Simulation summary

| formula | symmetry | case | theory | remark | result |
|---|---|---|---|---|---|
| RuTi | Pm$\bar{3}$m | Ti-site Sb | RPBE on r²SCAN geometries | not checked against measurements | solution energy of Sb relative to bulk Sb and bulk Ti 1.17 eV |
| NiSi | Pnma | interstitial C atom, preferred site, C from CH$_{4}$ with H$_{2}$ evolution | PBEsol on rescaled r²SCAN geometries | not checked against measurements | dissolution energy neglecting zero-point vibrations 4.45 eV; heat of solution with the ZPE correction calculated in r2SCAN 3.91 eV |
| Pd$_{2}$Si | P$\bar{6}$2m | Pd-site Al, most favorable crystallographically distinct site | RPBE on r²SCAN geometries | not checked against measurements | solution energy of Al relative to bulk Al and bulk Pd 0.37 eV |
| interstitial Zr in amorphous Ru$_{50}$Ti$_{50}$ | - | atom relaxed after insertion at the largest voids, unweighted mean over sites | r²SCAN | not checked against measurements; a learned potential made the glass | incorporation energy with respect to bulk Zr 0.21 eV; saddle-point solution energy of the lowest-barrier hop vs. bulk Zr 1.51 eV |
| interstitial Ta in amorphous Al$_{2}$O$_{3}$ | - | charge state q = 0, lowest-energy site per supercell, averaged over supercells | HSE06 on r²SCAN geometries | not checked against measurements; a learned potential made the glass | formation energy with μ_Ta set to the energy of an isolated Ta atom -3.14 eV |
| NiSi$_{2}$ | Fm$\bar{3}$m | Si-site Pd, chemical-potential range limited by precipitation of the pure elements or by vacancies forming spontaneously, without other compounds as competing phases | optB86b-vdW on r²SCAN geometries | not checked against measurements; may not be converged with the cell's size | heat of solution of bulk palladium at the Ni-rich limit -1.37 eV; heat of solution of bulk palladium at the Si-rich limit -0.88 eV |
| Si$_{52}$N$_{56}$H$_{16}$ supercell representing Si-rich amorphous SiN:H with 13 at% H | - | one N2 molecule, guest in the most stable position of one cell, its centre 2.36 Å from the nearest atom of the empty glass, nearest guest–host pair N–H at 2.46 Å | PBE0-D3(BJ) on r²SCAN+rVV10 geometries | not checked against measurements; the glass is a bond-switching model; for the intact gas, which may also react with the glass | solution energy (relative to the free gas, negative if bound) -0.18 eV |
| Ni$_{2}$Al$_{3}$ | P$\bar{3}$m1 | S bound to the Al vacancy, energetically preferred Al site, S adjacent to 5 Ni and 6 Al, includes forming the vacancy, S$_{2}$ gas as the sulfur source, removed atom going to pure aluminum | r²SCAN | not checked against measurements | dissolution energy neglecting zero-point vibrations 0.98 eV; solution energy E$_{sol}$ including zero-point energy 0.99 eV |
| W | Pm$\bar{3}$n | one iodine atom captured by a single vacancy, lowest-energy W site, I with 14 W neighbours, energy includes creating the vacancy, referenced to gaseous I2 | RPBE on rescaled r²SCAN geometries | not checked against measurements | dissolution energy neglecting zero-point vibrations 5.19 eV; heat of solution with the ZPE correction calculated in r2SCAN 5.21 eV |
| Ni$_{3}$Si | Pm$\bar{3}$m | Ni-site Fe, chemical-potential range limited by precipitation of the pure elements or by vacancies forming spontaneously, without other compounds as competing phases | RPBE on r²SCAN geometries | not checked against measurements | heat of solution of bulk iron at the Ni-rich limit 0.52 eV; heat of solution of bulk iron at the Si-rich limit -0.05 eV |
| Ti2AlC | P63/mmc | Au on Ti's site | r²SCAN | not checked against measurements | solution energy of Au relative to bulk Au and bulk Ti 3.22 eV |
| an extra Mo atom in amorphous TeO2 | - | charge +4, Fermi level at mid-gap, mean over cells' lowest sites | DD-PBE0 on r²SCAN geometries | not checked against measurements; a learned potential made the glass | formation energy with μ_Mo set to the energy of an isolated Mo atom -6.31 eV |
| MoP | P-6m2 | K on Mo's site | PBEsol on r²SCAN geometries | not checked against measurements | solution energy of K relative to bulk K and bulk Mo 5.41 eV |
| interstitial Bi in amorphous W$_{2}$C | - | atom relaxed after insertion at the largest voids, unweighted mean over sites | r²SCAN | not checked against measurements; a learned potential made the glass; an estimate, as the glass settled further at some sites | incorporation energy with respect to bulk Bi 4.31 eV |
| vitreous ZrSiO$_{4}$ | - | one Ne atom, guest in the most stable position of one cell, its centre 2.81 Å from the nearest atom of the empty glass, nearest guest–host pair Ne–O at 2.83 Å | PBE0-D3(BJ) on r²SCAN+rVV10 geometries | not checked against measurements; a learned potential made the glass | solution energy (relative to the free gas, negative if bound) -0.07 eV |
| NbAl$_{3}$ | I4/mmm | Nb-site Pd, chemical-potential range limited by precipitation of the pure elements or by vacancies forming spontaneously, without other compounds as competing phases | optB86b-vdW on r²SCAN geometries | not checked against measurements | heat of solution of bulk palladium at the Nb-rich limit 0.54 eV; heat of solution of bulk palladium at the Al-rich limit -1.14 eV |